Simulation summary

formula  space group  case  theory  remark  result
ordered InAs$_{0.5}$Sb$_{0.5}$ (100) surface  C2/m, monoclinic  thickness t = 13.5 Å  r2SCAN meta-GGA  -  surface energy per unit area 0.61 J/m^2
YTaAl (100) surface  P4/nmm, tetragonal  thickness t = 6.1 Å  optB86b-vdW  doubtful: it includes the strain energy of another functional's geometry  surface energy per unit area 1.86 J/m^2
Lu$_2$Ir$_2$O$_7$ pyrochlore  -  N atom occupying an O lattice site (N$_\text{O}$) (next to 4 Lu), site fraction 1/28  DFT (PBEsol)  -  substitution energy E$_{sub}$ 4.65 eV
Ba$_3$SrNb$_2$O$_9$  P$\bar{3}$m1, trigonal  Cl atom occupying an O lattice site (Cl$_\text{O}$) (6-fold site), site fraction 1/18  r2SCAN meta-GGA  doubtful: the moment doesn't fit the electron count, so bands are partly filled on this k-mesh  total spin moment per cell 0.751 Bohr magnetons; max. atomic spin moment m$_s$ 0.127 Bohr magnetons
SrPt$_3$Ga$_2$  P6/mmm, hexagonal  neutral Ga vacancy (V$_\text{Ga}$), 36-atom simulation cell, with respect to the elemental phases  MACE-MPA-0 (machine-learned potential)  -  formation energy E$_f$ 1.60 eV
Ti$_3$Ru$_2$Pt  P4/mmm, tetragonal  -  HISS  -  density of states within about 0.2 eV of the Fermi energy 0.501 states/eV per atom
TiMoSe2Te2  P3m1  Bi substituting for Se (next to 3 Ti), 1 in 8  r2SCAN+rVV10  -  substitution energy E$_{sub}$ 2.63 eV
Sc$_2$MnCo$_3$  P$\bar{3}$m1, trigonal  -  BEEF-vdW  -  density of states within about 0.4 eV of the Fermi energy 0.482 states/eV per atom; spin polarisation of the electronic states near the Fermi level 22.29 %; max. atomic spin moment m$_s$ 3.079 Bohr magnetons
ScGeSe  P4/nmm  neutral Se vacancy, 24-atom cell  MS-B86bl  -  density of states within about 0.4 eV of the Fermi energy 0.296 states/eV per atom
D019 WIr$_3$ (0001) surface  -  thickness t = 6.6 Å  optB88-vdW  -  surface energy per unit area 2.85 J/m^2
ordered Ta$_{0.5}$Nb$_{0.5}$C  P$\bar{6}$m2, hexagonal  Sn atom occupying a Nb lattice site (Sn$_\text{Nb}$), site fraction 1/8  r2SCAN meta-GGA  -  unit cell dimension a 3.699 angstrom; lattice constant c 4.464 angstrom; mean distance between the dopant and its 5 nearest neighbours 2.201 angstrom; change in average atomic volume 0.983 %
HfCoPt$_2$  P4/mmm, tetragonal  -  PET-OMat-S (machine-learned potential)  -  bulk modulus 220 GPa